Calculated properties

HISS predicts that the (110) face of intermetallic Ca5Ag (No. 123) (10.6 Å film) (remark: doubtful) has a density of states within about 0.2 eV of the Fermi level of 0.915 states/eV per atom.

mBEEF predicts that a (101) thin film of intermetallic TiBi2 (about 9 Å thick) has a density of states within about 0.2 eV of the Fermi level of 0.693 states/eV per atom.

HSE predicts that the (10-10) surface of Sc2Zn3Al (P63/mmc) (13.6 Å film) has a density of states within about 0.2 eV of the Fermi level of 0.641 states/eV per atom.

GGA-PBEsol gives a (110) thin film of titanium ruthenium silicide TiRu2Si (about 15 Å thick, with Sn for the outermost Si) a density of states within about 0.2 eV of the Fermi level of 0.409 states/eV per atom.

GGA-PBEsol gives the (10-10) face of intermetallic YScPt (No. 189) (12.2 Å film) a density of states within about 0.2 eV of the Fermi level of 1.242 states/eV per atom.

GGA-PBEsol predicts that the (110) face of intermetallic Ti4Nb4Ir (No. 139) (13.6 Å film) has a density of states within about 0.2 eV of the Fermi level of 1.319 states/eV per atom.

GGA-PBEsol gives the (100) surface of MgNb2Ir2 (P4/mbm) (7.6 Å film) a density of states within about 0.2 eV of the Fermi level of 1.134 states/eV per atom.

HSE gives the (001) surface of Sc6Ag5Sn (Immm) (7.2 Å film) a density of states within about 0.2 eV of the Fermi level of 0.721 states/eV per atom.